{"compound": "amorphous SiO2 slab terminated with OH at an areal density of 4.1 nm⁻²", "system": "etch step (*O)3SiF + CH2F2(g) → (*O)2SiF2 + *OCH2F (CH2F2 breaking the Si-O back bond), reacting Si: initial d(Si-F) = 1.58 Å, d(Si-O) = 1.60, 1.61, 1.63 Å, 1.63 Å bond broken, 1.45 nm² supercell", "method": "rev-vdW-DF2//r2SCAN+rVV10", "remark": "not checked against measurements; one patch of a glass that a learned potential made; one site of one small amorphous model; the reference surface relaxed to a lower form; the surface is metastable, as it has a lower form", "adsorption energy E_ads before reaction (negative = exothermic) [eV]": -0.36, "product energy relative to the separated reactants [eV]": -1.29, "energy of reaction from isolated reactants to product at the most favorable site sampled [eV]": -1.44}
{"compound": "dimerized Si(100)-(2×1), θ(H) = 1 ML, one H on every dimer atom", "system": "reaction Si-H* + Si(nPr)(OMe)3 → Si-Si(nPr)(OMe)2* + MeOH (ligand exchange on a hydrogen-ended surface), A = 1.18 nm² per surface cell", "method": "RPBE//r2SCAN+rVV10", "remark": "not checked against measurements", "E_ads before reaction (negative = bound) [eV]": 0.35, "E_rxn (separated products vs. separated reactants) [eV]": 1.22, "E_rxn with the gaseous product still adsorbed, relative to the separated reactants [eV]": 1.45, "E_des (product) [eV]": -0.23}